Calculated properties

V6Cr5Al in C2/m, No. 12, Mn(V) (next to 1 Al, 7 Cr and 6 V), 1 in 12; GGA-PBEsol; density of states within about 0.4 eV of the Fermi level: 0.838 states/eV per atom
TaNi3, film with its surfaces parallel to the (0001) planes, about 13 Å thick; r²SCAN; density of states within about 0.2 eV of the Fermi level: 0.390 states/eV per atom
CdHgTe2 (1 1 0) in I-42d, No. 122, 13.8 Å film; BLYP (remark: doubtful: it includes the strain energy of another functional's geometry); surface energy: 0.11 J/m²
AgSbSe (0 1 0) in Pnma, No. 62, 8.6 Å film; HSE (remark: doubtful: it includes the strain energy of another functional's geometry); surface energy: 0.39 J/m²
KRhSe2 (11-20) in P-3m1, No. 164, 9.6 Å film; HSE; mean distance to the nearest neighbour: 2.617 Å; distance between the film's outermost nuclei: 8.845 Å; shortest distance between two atoms: 2.352 Å
In8PAs6Sb in Pmm2, No. 25; r²SCAN; lattice constant a: 8.688 Å; lattice constant b: 8.693 Å; lattice constant c: 6.123 Å
FeNb2O6 in C2/m, (001) surface, 6.0 Å film; r²SCAN; electron affinity: 2.68 eV
CdClI in P21/m; r²SCAN+D3(BJ); energy of formation: -1.17 eV per atom
Ir3CoSi2 in Pmc2_1, No. 26; r²SCAN; lattice constant a: 3.943 Å; lattice constant b: 7.449 Å; lattice constant c: 5.305 Å
MgHf3N4 in Pm-3m, neutral Mg vacancy, 32-atom cell, from the pure elements; MACE-MPA-0 (machine-learned potential); defect formation energy: 1.39 eV
HCoOCl (11-20) in P6_3mc, No. 186, 6.6 Å film; HISS; ionization potential: 8.75 eV
Mg2CoSn in P6_3/mmc, No. 194; GGA-PBEsol; volume: 17.9 Å³ per atom
CoPt2Ni2Si4 in P3m1, No. 156; HSE (remark: doubtful: it includes the strain energy of another functional's geometry); energy of formation: -0.29 eV per atom
r-BN in R3m, neutral H interstitial, 50-atom cell; r²SCAN; net spin moment of the cell: 1 μB; largest spin moment on one atom: 0.050 μB
In7AlP8 in Fmm2, No. 42; r²SCAN; energy of formation: -0.42 eV per atom
SnSSe in P3m1, No. 156, P(Se) (site 4 of 4), 25% P; PBEsol+D3; theoretical gap between filled and empty levels: 0.000 eV
LaZrCu in Cmcm, No. 63; HSE (remark: doubtful: it includes the strain energy of another functional's geometry); energy of formation: -0.02 eV per atom
NiPtAl4 in P4/mmm, No. 123; HSE; density of states within about 0.4 eV of the Fermi level: 0.333 states/eV per atom
TiFeSi in P-62m, neutral Ti vacancy, 27-atom cell, from the pure elements; GGA-PBEsol; defect formation energy: 2.97 eV
HfNb2Se6 in C2/m, No. 12; HSE06+D3(BJ); density of states within about 0.2 eV of the Fermi level: 0.404 states/eV per atom
Ti3Ta2C4 (0 0 1) in C2/m, No. 12, 19.6 Å film; SevenNet-l3i5 (machine-learned potential); surface energy: 2.13 J/m²
Ruddlesden-Popper Sr2TiO4 in I4/mmm, (100) surface, 7.7 Å film; HSE; ionization potential: 4.79 eV
Cs3Au2Br (1 1 0) in P4/mmm, No. 123, 8.9 Å film; r²SCAN; ionization potential: 4.19 eV
Na2CuF4 in P2_1/c, No. 14; r²SCAN; net moment: 0.14 μB per atom